First-principles data

Compound  Space group  Method  Energy of mixing from GeSiO4 and SnSiO4 in the C2 structure [meV/atom]
SnGeSi2O8  P1  rSCAN  -5.452